Computed values

NbAsTe (C2/m, #12), tungsten-on-niobium substitution, 1 in 10; PET-MAD-S 1.6 (machine-learned potential); energy of substitution 2.1 eV
tantalum ruthenium boride (TaRu3B) (Pm-3m, #221), neutral native ruthenium interstitial, 40-atom cell, from the pure elements; HSE06 (remark: doubtful: it includes the strain energy of another functional's geometry); E_form 3.8 eV
alpha-SnO (P4/nmm), Pt substituting for Sn, 1 in 16; r2SCAN+rVV10; unit-cell parameter a 3.807 Å; c 4.783 Å; ⟨dNN⟩ (dopant site, 4-fold coordination) 2.010 Å; change in cell volume per atom 1.192 %
YMnPdSi2 (I-4m2); PET-OMat-S (machine-learned potential); E_f -0.8 eV/atom
Sr-Zr-Pd compound SrZrPd2 (P4/mmm, #123), (110)-oriented surface, 9.6 Å film; HISS; work function Φ 3.0 eV
TiMn3Ir2Al2 (P-4m2), V substituting for Ti, 1 in 4; PBEsol (remark: doubtful); energy of substitution 0.6 eV
NbMo (Pm-3m), (110) surface, 11.3 Å film; LDA; work function Φ 4.7 eV
barium aluminum telluride (BaAl2Te4) (P4/nbm, #125), (101)-oriented surface, 10.5 Å film; HISS (remark: doubtful: the cells may differ in a second way, such as a distortion that only some of them made, so their differences needn't come from the stated change); calculated bandgap energy 2.6 eV
gold indium telluride (AuInTe2) (P2_1, #4), (100)-oriented surface, 20.5 Å film; LDA (VWN) (remark: doubtful: it includes the strain energy of another functional's geometry); surface energy per unit area 0.2 J/m²
PbSnS2 (P-3m1), (10-10) surface, 11.9 Å film; HISS (remark: doubtful: the cells may differ in a second way, such as a distortion that only some of them made, so their differences needn't come from the stated change); ionization potential (IP) 5.3 eV
Ta-Co compound Ta2Co (I4/mcm, #140), aluminum-on-cobalt substitution, 1 in 8; AM05 (remark: doubtful: the average over energy may be far from the value at the Fermi level itself, and can even change the other way); electronic DOS in a window of about ±0.4 eV centered on the Fermi energy 0.969 states/eV per atom
SnGe2Si4 (P1), Sb substituting for Sn (next to 1 Ge, 1 Si and 2 Sn), 1 in 4; mBEEF (remark: doubtful: it includes the strain energy of another functional's geometry); energy of substitution 0.5 eV
BaPt4Pd8 (C2/m), neutral Pd-on-Pt antisite, 26-atom cell, from the pure elements; MACE-MPA-0 (machine-learned potential); E_form 0.2 eV
Fe2Si3 (P-3m1), neutral Si-on-Fe antisite, 30-atom cell, Si-rich; mBEEF (remark: doubtful: it includes the strain energy of another functional's geometry); E_form 0.7 eV
cadmium mercury sulfide (CdHg2S3) (Cc, #9), (010)-oriented surface, 12.4 Å film; PET-MAD-S 1.6+D3(BJ) (machine-learned potential); surface energy per unit area 0.5 J/m²
U-Cu-Bi compound UCuBi2 (P4/nmm, #129), (100)-oriented surface, 4.5 Å film; r2SCAN+SOC (remark: not the ground state); work function Φ 4.1 eV
orthorhombic BeSiN2(100) (Pna2_1, #33), 12.4 Å film; SCAN; ionization potential (IP) 6.0 eV
Ti2GaN (R3m); PET-OMat-S (machine-learned potential); second-order elastic constant C44 100.7 GPa; Poisson's ratio (Hill) 0.234; vL (polycrystal) 6.993 km/s; transverse wave speed cT in a polycrystalline solid 4.119 km/s; Debye temperature ΘD from the average sound velocity 575.3 K
Ba-Ir-Ga compound BaIrGa2 (R-3m, #166); PET-OMat-S (machine-learned potential); compression modulus 62 GPa
PbSnSe2 (P2/m), S substituting for Se (site 4 of 4), 1 in 16; SevenNet-0 (machine-learned potential); energy of substitution 0.1 eV
barium magnesium copper antimonide (Ba3Mg2Cu2Sb4) (P-3m1, #164), neutral antimony monovacancy (4-fold site), 44-atom cell, from the pure elements; r²SCAN; E_form 3.6 eV
Ir-Co compound Ir4Co (I4/m, #87), (110)-oriented surface, 8.4 Å film; HSE12s (remark: doubtful: it includes the strain energy of another functional's geometry); surface energy per unit area 3.4 J/m²
Pd-Cu compound Pd4Cu5 (I4/mmm, #139), (110)-oriented surface, 11.3 Å film; BEEF-vdW (remark: doubtful: it includes the strain energy of another functional's geometry); surface energy per unit area 1.4 J/m²
Be2Zn2TeS3 (Cm); PET-MAD-S 1.6 (machine-learned potential); E_f -0.9 eV/atom